First-principles data

Ba4N2FCl (space group R-3m, No. 166) / r²SCAN / density 5.187 g/cm³ / mean distance to the nearest neighbour 2.861 Å / lattice constant a 4.048 Å / lattice constant c 42.76 Å / mean distance from the Cl site to its 6 nearest neighbours 3.324 Å
AuPtTi2 (space group P4/mmm, No. 123) / r²SCAN / volume 16 Å³/atom